DFT results

Within HSE06, AlIr2ZrY (I-4m2) (uniaxially strained by -1.2% along [001]) is found to have a DOS within ~0.2 eV of EF of 0.607 states/eV per atom, a strain energy per atom of 1.369 meV per atom and a uniaxial stress σ (positive in tension) of -1.735 GPa.